Simulation summary

Task: estimate the r2SCAN+rVV10 result for regular silicon-oxygen bond near the interface of amorphous Al2O3 on amorphous SiO2 (0.4 Å into the amorphous Al2O3 from interface 1, total charge 0, reaction: among the atoms of Si-O + a free H atom, a step that breaks Al-O, Al-O and Al-O and forms Al-O and O-H) (remark: one path at one site in one model; not checked against measurements).
Answer: energy of the initial state relative to the neutral site alone and an isolated H atom -0.22 eV and final-state energy relative to the neutral site and a free H atom 1.02 eV

Q: What does LC-ωPBE give for an O vacancy near the interface of SiO2 deposited on the polar faces of Al0.25Ga0.75N (3.0 Å into the amorphous SiO2 from interface 1, the metal face, (0001), of Al0.25Ga0.75N against SiO2, total charge 0, reaction: Si-Si + a free H atom → Si• + H-Si, or a bridge of H) (remark: one path at one site in one model; not checked against measurements)?
A: The energy of the initial state relative to the neutral site alone and an isolated H atom is 0.06 eV, the energy of the TS with respect to the neutral site alone and an isolated hydrogen atom is 0.29 eV and the final-state energy relative to the neutral site and a free H atom is -0.51 eV.

Task: estimate the r2SCAN result for an O vacancy near the interface of orthorhombic HfO2(100) on amorphous SiO2 (5.0 Å into the amorphous SiO2 from interface 1, total charge 0, reaction: Si-Si + a free H atom → Si• + H-Si, or a bridge of H) (remark: one path at one site in one model; an end point may not be fully relaxed; may include a change elsewhere in the stack; the start is hardly a minimum; not checked against measurements).
Answer: energy of the initial state relative to the neutral site alone and an isolated H atom -0.07 eV

Q: What does r2SCAN give for an O vacancy near the interface of amorphous SiO2 on β-Ga2O3(-201) (5.1 Å into the amorphous SiO2 from interface 1, total charge 0, reaction: Si-Si + a free H atom → Si• + H-Si, or a bridge of H) (remark: one path at one site in one model; the start is hardly a minimum; not checked against measurements)?
A: The energy of the initial state relative to the neutral site alone and an isolated H atom is 0.02 eV.